DFT results

InGaZnO4 (amorphous, quench rate = 3 K/ps), Zn atom (bonded to 4 O at 1.97 to 2.07 Å), defect-free, quenched sample 1 | HSE06 on r2SCAN geometries (remark: such values missed their lab check; a learned potential made the glass) | ⁶⁷Zn quadrupolar coupling constant C_Q -16.4 MHz
layer of surface-bound O atoms on (021)-oriented ZrSi2 with silicon termination (unit cell with c < a < b), 0.92 nm² cell | harmonic free energies on r2SCAN+rVV10//rev-vdW-DF2 (remark: not checked against measurements; rough, and ignores reactions; a lower bound, as no denser layer was counted) | equilibrium coverage at 200 °C and 10 Pa O2 17.5 per nm² | equilibrium coverage at 300 °C and 10 Pa O2 17.5 per nm² | equilibrium coverage at 400 °C and 10 Pa O2 17.5 per nm²
gas-phase reaction GaH2(NMe2) → GaH2 + NMe2 | CCSD(T)//PBE0-D3(BJ) (remark: not checked against measurements) | DH_298 (bond dissociation enthalpy) 350.5 kJ mol⁻¹
CH2CH2OH* dissociation to CH2CHOH* + H* at the (111) surface of iridium | harmonic transition-state theory on RPBE//rev-vdW-DF2 | log10(k_f/s⁻¹) at 200 °C 9.4 | log10(k_f/s⁻¹) at 300 °C 10.2 | log10(k_f/s⁻¹) at 400 °C 10.7 | log10(k_rev/s⁻¹) at 300 °C, per site at unit coverages 8.6
diamond cubic elemental silicon, rhodium interstitial defect, net spin 1 μB at charge 0 and 0 μB at charge -1 | DFT-HSE06 | charge-state transition level (-/0) referenced to the VBM 0.58 eV | charge-state transition level (-/0) under the CBM 0.56 eV
gas-phase reaction Hf(N(CH3)2)4 → Hf(CH3NCH2)(N(CH3)2)2 + HN(CH3)2 | rev-vdW-DF2//PBE0-D3(BJ) (remark: not checked against measurements) | reaction enthalpy Δ_rH at T = 298 K 244.8 kJ mol⁻¹
aqueous conversion of [Zr(C2H4NO2)2(OH)2(H2O)] (capped octahedral, singlet, ligand bound by 2 amine N and 2 carboxyl O) to [Zr(C2H4NO2)(C2H5NO2)(OH)3] (octahedral, singlet, ligand bound by 1 amine N and 2 carboxyl O, protonated at amine N), balanced by liquid water; ligand, in any protonation state: glycinate | LC-ωPBE-D3(BJ)/SMD//B3LYP-D4 with no outer waters (remark: not checked against measurements) | standard Gibbs energy difference (products − reactants) at 25 °C 0.2 kJ mol⁻¹
(001) face of bare monoclinic WO3, ordered monolayer of the carboxylic acid C13H10O2 (R-COOH → RCOO* + H*, R = biphenyl-4-yl, H* on a surface anion), 3.69 molecules per nm², 2 per cell | r2SCAN+rVV10 on rev-vdW-DF2 geometries (remark: this kind of calculation missed its lab check; such changes were mostly too negative; protons moved, so the layer isn't quite the equation's product) | surface-dipole contribution to the work function change on coating (vacuum-level step, no band bending) -2.34 eV
surface reaction MoO2Cl2* + Si* ⟶ MoO2Cl* + SiCl* on the Mo(110) slab | rev-vdW-DF2 (remark: this method puts whole depositions too far uphill) | reaction energy relative to isolated adsorbed species, without coadsorbate interactions 0.48 eV
bare m-HfO2(001) with adsorbed AlCl3, coverage 0.95 per nm², intact | rev-vdW-DF2//r2SCAN+rVV10 (remark: not checked against measurements; counts from the monomer, though the vapour can be largely dimers; the surface is metastable, as it has a lower form; at best metastable, as a reacted form is lower in r2SCAN+rVV10) | adsorption energy (negative if bound) -3.08 eV
bare InP(110), Cl atom (bonded to Hf; one of 2 alike) of intact adsorbed HfCl4, coverage 0.68 per nm² | PBEsol ΔSCF on r2SCAN+rVV10 geometries (remark: not checked against measurements) | Cl 2p3/2 BE shift (reference: Cl attached to Hf in HfCl4 vapor) -2.52 eV
gas-phase reaction HfCp2Cl2 + SiH3OH → Hf(OSiH3)CpCl2 + CpH, second reactant: a molecular model of a lone silanol, in its smallest model; surface modeled: silica | ωB97X-D3(BJ) | length of the newly formed Hf–O bond in the first product 1.93 Å | MBO(Hf–O) for the new bond in the first product 1.04 | charge on Hf in the first product from Hirshfeld population analysis 0.64 e | length of the new hydrogen–carbon bond in the second reaction product 1.11 Å | Mayer bond index for the H-C bond formed in the second product 0.92
polar o-phase (Pca21) ZrO2 (001) film with 6 layers of metal ions and vacuum on both sides, polar axis c, with 2 × (OH⁻ added on the positive face and H⁺ added on the negative face) per 27 Å² cell, faces named by its polarization as cut | r2SCAN+rVV10 (remark: not checked against measurements; the film left that phase as it relaxed, and what it became depends on the search) | surface excess energy per unit area relative to the parent crystal and gaseous H2O at 0 K, averaged over both sides 0.448 J/m^2 | E_form from bulk monoclinic P21/c and free molecular H2O at 0 K 159.0 meV per cation
BH2OC(CH3)(CHC(CH3)(O))* on Pt(111) | r2SCAN+rVV10//rev-vdW-DF2 (remark: the same calculation in rev-vdW-DF2 missed its lab check) | adsorption energy E_ads (negative = bound) -0.97 eV | E_form using BH3, H2O, CH4 and H2 gases as references 3.29 eV
vapor-phase oxidative addition (OA) step Ru(C6H6) + NH3 → RuH(C6H6)(NH2) | ωB97X-D3(BJ) (ωB97X-V for some structures) | reaction entropy change ΔS at 298 K and a pressure of 1 bar -153.1 J/(mol K) | zero-point energy correction to the reaction enthalpy 5.9 kJ mol⁻¹
homogeneous gas reaction in which MoI4 and SiH2Cl2 swap ligands to yield MoClI3 and SiH2ClI | PBE0-D3(BJ)//ωB97X-D3(BJ) (remark: not checked against measurements) | enthalpy change of the reaction at 298 K 23.8 kJ mol⁻¹